Task: estimate the DFT-r2SCAN result for La3RhPd2In3 (P-62m).
Answer: electrons per atom (filled shells, La 5d) 2.1, band centre from the Fermi level (filled shells, La 5d) -2.22 eV, electrons per atom (filled shells, La 4f) 0.2, band centre from the Fermi level (filled shells, La 4f) -1.68 eV, electrons per atom (filled shells, Rh 4d) 8.4 and band centre from the Fermi level (filled shells, Rh 4d) -2.12 eV

Q: What does DFT-r2SCAN give for V2Ru3Si (Cmmm)?
A: The electrons per atom (filled shells, V 3d) is 3.8, the band centre from the Fermi level (filled shells, V 3d) is -2.75 eV, the electrons per atom (filled shells, Ru 4d) is 7.4, the band centre from the Fermi level (filled shells, Ru 4d) is -3.55 eV, the electrons per atom (filled shells, Si 3p) is 2.7 and the band centre from the Fermi level (filled shells, Si 3p) is -5.20 eV.

Q: What does r²SCAN+rVV10 give for SbAsTe3 (Pnma)?
A: The electrons per atom (filled shells, Sb 5s) is 1.9, the band centre from the valence band top (filled shells, Sb 5s) is -9.03 eV, the electrons per atom (filled shells, Sb 5p) is 2.8, the band centre from the valence band top (filled shells, Sb 5p) is -3.93 eV, the electrons per atom (filled shells, As 4s) is 1.9 and the band centre from the valence band top (filled shells, As 4s) is -10.83 eV.

Q: What does DFT-r2SCAN give for Li2Be2O3 (C2/c)?
A: The electrons per atom (filled shells, O 2p) is 5.2 and the band centre from the valence band top (filled shells, O 2p) is -2.25 eV.